Li migration by the vacancy mechanism in TaSi2 (P6222) (on Si's site, paired with a vacancy of Si) was studied in DFT (r2SCAN) (remark: this method missed its lab check; a lower, disordered structure isn't counted), where its extrinsic diffusion activation energy (fixed vacancy concentration) equals 0.82 eV.
Within BEEF-vdW on rev-vdW-DF2 geometries, an ordered monolayer of the phosphonic acid C6H6F9O3P (R-PO(OH)2 → RPO3H* + ½ H2, R = 1H,1H,2H,2H-perfluorohexyl) on clean Mo(110) (Γ = 2.86 molecules nm⁻², 1/cell) (remark: this kind of calculation missed its lab check; such changes were mostly too negative) is found to have a coating-induced work function change of -0.66 eV.
The ligand transfer F* + HBr → Br* + HF, which hands Br to a top Zn atom (originally bonded to 4 F and 1 O) on fluorinated wurtzite ZnO(10-10) with 11.9 F/nm² (periodic surface cell, 1.34 nm² in area) was studied in r²SCAN+rVV10 (remark: the surface is metastable, as it has a lower form), where its product-state length of the new Br-Zn bond equals 2.42 Å.
The reaction PH3(g) → PH2* + H* (dissociative adsorption) at neighbouring atoms of two dimers in one row (bare Si and bare Si) on otherwise H-passivated Si(001)-2×1 surface (slab model with a 2.36 nm² lateral cell) was studied in ωB97M-V//r²SCAN+rVV10 (remark: r2SCAN+rVV10 missed its lab check on barriers), where its activation energy with respect to the adsorbed reactant equals 0.26 eV, its apparent barrier referenced to separated reactants equals -0.92 eV and its barrier for the reverse reaction equals 2.00 eV.
rutile TiO2 with 2 Sc_Ti and 1 V_O per 8-f.u. cell (Imm2 configuration, lowest in energy of those found, (110) film with biaxial strain η = +2%, axes in the ideal rutile setting, b ≥ a, single domain at T = 0 K and constant strain) was studied in DFT (LDA) (remark: the same calculation in r2SCAN+rVV10 missed its lab check; functionals disagree on whether it's polar; for one orientation of the dopants; undoped rutile TiO2 comes out much too soft), where its lowest principal static dielectric constant equals 25.0, its second-largest principal static dielectric constant equals 55.7 and its largest principal static dielectric constant equals 176.
Within r²SCAN ΔSCF on HSE06 geometries, an O atom (bonded to 2 Si at 1.61 to 1.68 Å with an angle of 148°; 3.4 Å from the defect's centre; 0.5 Å into the amorphous SiO2 from the interface) at a Si dangling bond (backed by three Si, a centre of the Pb family) (charge -1; 0.6 Å into the Si from the interface) in a stack of nitrided SiO2/Si(110) (remark: atoms' shifts narrowly missed their lab check; one small model of the interface) is found to have a defect-induced shift in the O 1s binding energy of the same atom of -0.56 eV.
S at the coincidence interface of Cu(111) with Ta-terminated WC-type TaN(0001) (substituting for Cu 1.1 Å from the interface plane, one solute atom per 0.66 nm², matched at 4:3 surface cells, rotated by 30°, TaN strained by -0.6% and -0.6%) was studied in DFT (r2SCAN) (remark: not checked against measurements; an idealized interface, with no sites tried inside the TaN), where its solute binding energy relative to a substitutional site in bulk Cu, negative if bound equals -0.77 eV.
Within r²SCAN+rVV10//rev-vdW-DF2, the elementary step Si2Cl6* → SiCl2SiCl3* + Cl* on the Si termination of tetragonal MoSi2(112) at 9.7 nm⁻² O precoverage (slab area 1.24 × 10⁻¹⁴ cm² per cell) (remark: the same calculation in rev-vdW-DF2 missed its lab check on clean surfaces' barriers; the surface itself rearranges; the layer rearranges into a lower form than its reference; the layer has a lower arrangement that the search missed; counts from the reactant's rearranged layer; the search may have missed a lower arrangement of the layer; may include a further rebuilding of the surface; the barrier may be too low, as DFT didn't follow the whole path) is found to have an energy barrier for the surface reaction from the adsorbed initial state of 1.22 eV and a transition-state energy relative to the separately adsorbed products of 2.41 eV.
Tricarbonyl(trimethylenemethane)ruthenium adsorbed on a full inhibitor layer of aniline (bound by aniline + OH* → C6H6N* + H2O; 2.7 per nm²), less one molecule per cell, on a-TiO2 with a surface OH coverage of 4.1 per nm² (A = 1.46 nm², P = 10 Pa) was studied in transition-state theory on optB88-vdW//r²SCAN+rVV10 (remark: not checked against measurements; one patch of a glass that a learned potential made; with estimated vibrations), where its common logarithm of the fraction of sites occupied by the intact molecule at equilibrium at 250 °C, disregarding reactions equals -5.7.
Within LAK on r²SCAN geometries, an O atom (bonded to 1 In, 1 Ga and 1 Zn; 2.83 Å from the defect) at interstitial H (charge +1; as a hydroxyl; nearest metals Zn at 2.4 Å, Zn at 2.5 Å, In at 2.6 Å, Ga at 2.9 Å and In at 3.0 Å) in amorphous phase of InGaZnO4 (3 K/ps quench) (remark: such values missed their lab check; a learned potential made the glass; includes a lasting rearrangement of the glass) is found to have a ¹⁷O quadrupole coupling C_Q (eQV_zz/h) of -4.57 MHz.
the first transition state in the aqueous cleavage of the Si-N bond of Si(OH)3-NHSiH3 (a cluster model of silicon nitride) by F⁻ (3 further explicit waters, etchant at 1 mol/L, associative path; at this point: Si-F forms) was studied in ωB97M-V/SMD//B3LYP-D4, where its WBI of the Si–N bond to the leaving group equals 0.72, its intrinsic atomic orbital (IAO) charge on the Si center equals 1.86 e, its q_IAO(leaving N) equals -1.18 e and its Wiberg index for the partially formed Si-F bond equals 0.21.
Within r²SCAN+rVV10//rev-vdW-DF2, breakdown of CH2C already adsorbed on Co/Si-terminated CoSi(100) into CH2* and adsorbed C (remark: not checked against measurements; the surface itself rearranges; the slab's lower magnetic state isn't used) is found to have a reaction energy for separately adsorbed reactants and products of 1.08 eV.
Within RPBE//rev-vdW-DF2, the reaction Cu(dmap)2* → Cu(CH3N(CH3)CH2C(CH3)O)(dmap)* + H* on Al-terminated θ-CuAl2(001) precovered with 21.9 Cu per nm² (1.83 nm² cell, dmap: 1-dimethylamino-2-propoxide) (remark: the layer has a lower arrangement that the search missed; the barrier may be far too high, as the path may not begin at the reactant's lowest pose; the surface itself rearranges; the layer rearranges into a lower form than its reference; the layer is metastable) is found to have a transition-state energy relative to the gas-phase reactant of -0.60 eV.
Within DFT (r2SCAN), an N atom (bonded to 1 Al at 1.76 Å and 4 Ta at 2.13 to 2.33 Å; 0.7 Å outside the electrode's outer plane) in a stack of amorphous Al2O3 between TaN(001) electrodes (remark: one small model of the interface; the stack has a lower, rebuilt form) is found to have a ground-state net Bader charge on the nitrogen atom of -1.93 e.
antipolar orthorhombic (Pbca) ZrO2 with Ti on 6.25% of the cation sites (clamped to the polar phase's (001) plane at -3% biaxial strain, in its own lowest orientation, one quasi-random Zr30Ti2O64 cell) was studied in DFT (r2SCAN) (remark: not checked against measurements), where its pseudocubic lattice parameter, shortest axis equals 4.901 Å, its intermediate axis length of the pseudocubic unit cell equals 5.129 Å and its longest edge of the pseudocubic cell equals 5.287 Å.
The Cu_{Ga} defect in zinc-blende gallium monophosphide (F-43m, no. 216) (charge state -2) was studied in hybrid DFT (HSE06), where its Cu–P distance to the 4 nearest P neighbors equals 2.29 Å and its radial force constant k_r between Cu and each of its 4 nearest P neighbours equals 4.1 eV/Å².
Within DFT (r2SCAN), charge-compensated Er-doped tetragonal Hf0.5Zr0.5O2 (P42/nmc) with Er on 6.25% of cation sites and vacancies on 1.56% of O sites (zero pressure, one Hf15Zr15Er2O63 SQS) (remark: the same calculation in r2SCAN+rVV10 missed its lab check) is found to have a mean strain-clamped static permittivity, electronic plus ionic of 59.1, a lowest principal static κ at fixed strain of 20.3, an intermediate principal clamped static permittivity ε^S of 66.5 and a greatest principal value of the static relative permittivity tensor at zero strain change of 90.6.
Within r²SCAN + harmonic transition-state theory, H interstitial migration in scandium trialuminide (Al3Sc) (Pm-3m, no. 221) (without tunneling correction, p(H2) = 1 bar, dilute limit assumed, compound formation ignored) (remark: not checked against measurements) is found to have a log10 P (permeability in atoms/m/s, T = 100 °C) of 7.5, a log10 P (permeability in atoms/m/s, T = 400 °C) of 12.7 and a log10 P (permeability in atoms/m/s, T = 800 °C) of 15.2.
Hf0.5Zr0.5O2 (polar orthorhombic Pca2₁) doped with Y on 6.25% of the cation sublattice and charge-balanced by vacancies on 1.56% of O sites ((111)-oriented film at +1% biaxial strain, single Hf15Zr15Y2O63 special quasirandom structure) was studied in DFT-PBEsol (remark: not checked against measurements), where its mean strain-clamped static permittivity, electronic plus ionic equals 25.5, its clamped out-of-plane dielectric constant of the film (static) equals 24.5, its one third of the trace of the optical dielectric tensor equals 5.24, its static dielectric constant for E ∥ a (long axis), clamped cell equals 21.8, its static relative permittivity ε_r along the b axis at constant strain equals 27.3 and its ε_33^S (static, polar axis c) equals 27.4.
acetone adsorbed on α-quartz SiO2(0001) with 9.7 geminal silanols per nm² (molecular adsorbate, areal density 0.70 nm⁻²) was studied in r²SCAN+rVV10, where its sum of the net atomic Bader charges over the adsorbate equals 0.05 e and its vacuum level shift upon adsorption equals -0.63 eV.
Within harmonic transition-state theory on r²SCAN+rVV10//rev-vdW-DF2, the reaction Al(N(CH3)2)2(Cp)* → Al(N(CH3)2)(Cp)* + N(CH3)2* on Al-terminated RuAl(100) (remark: the same calculation in rev-vdW-DF2 missed its lab check on barriers) is found to have a log10 of the forward rate constant in s⁻¹ at 200 °C of 3.5, a log10 of the forward rate constant in s⁻¹ at 300 °C of 5.3, a log10 of the forward rate constant in s⁻¹ at 400 °C of 6.5, a log10 of the reverse reaction rate per site in s⁻¹ at unit coverages and 300 °C of 9.2 and a log₁₀ of the surface reaction probability per collision from the gas phase at 300 °C of 0.0.
Within LAK ΔSCF on r²SCAN geometries, an O atom (bonded to 1 Si at 1.66 Å and 2 Hf at 2.23 to 2.27 Å; bonded to the added Si; 2.0 Å into the amorphous HfO2 from the electrode's outer plane) at Si on Ti's site (0.9 Å outside the electrode's outer plane) in a stack of TiN(001)/a-HfO2/TiN(001) (+5.2 O/nm²) (remark: atoms' shifts narrowly missed their lab check; one small model of the interface; the stack has a lower, rebuilt form; includes a wider rearrangement of the stack; atoms move off their sites; the oxide's binding energies are probably too high) is found to have an O 1s BE (vs. E_F, calibrated to one measured line) of 530.67 eV.
An In atom (neighbours O at 2.02, 2.10, 2.20, 2.37 and 2.42 Å; nearest metal Zn at 3.15 Å; 2.07 Å from the defect) at an O vacancy (charge +2; the missing O was bonded to 2 In and 1 Zn; nearest metals In at 2.1 Å, In at 2.4 Å, Zn at 2.7 Å, Ga at 3.1 Å and Zn at 3.4 Å) in a-InGaZnO (In:Ga:Zn = 2:1:2) was studied in HSE06 ΔSCF on r²SCAN geometries (remark: not checked against measurements; a learned potential made the glass; without the cell's charged background, about 0.2 eV higher per unit of positive charge), where its ΔBE(In 3d) relative to the In mean in the defect-free film equals 0.80 eV.
the gas-phase silylation reaction AlF3 + SiH4 → Al(SiH3)F2 + HF was studied in transition-state theory with Eckart tunneling on r²SCAN-D4//ωB97X-D3(BJ) (remark: not checked against measurements), where its base-10 logarithm of the limiting high-pressure rate constant k_∞ in cm³ molecule⁻¹ s⁻¹ at 100 °C equals -31.9, its base-10 logarithm of the limiting high-pressure rate constant k_∞ in cm³ molecule⁻¹ s⁻¹ at 200 °C equals -27.7, its base-10 logarithm of the limiting high-pressure rate constant k_∞ in cm³ molecule⁻¹ s⁻¹ at 300 °C equals -24.9 and its base-10 logarithm of the limiting high-pressure rate constant k_∞ in cm³ molecule⁻¹ s⁻¹ at 400 °C equals -22.9.